Calculated properties

an SnS-type monolayer of PbSnSSe (Sn and S above, Pb and Se below), relaxed from a polar start / HSE06 on r2SCAN+rVV10 geometries (remark: not checked against measurements; another form is lower than the polar one) / in-plane 2D polarization 241 pC/m / electrostatic potential step (vacuum above minus below) -0.695 V / effective charge of a metal atom over its polar displacement 4.3 e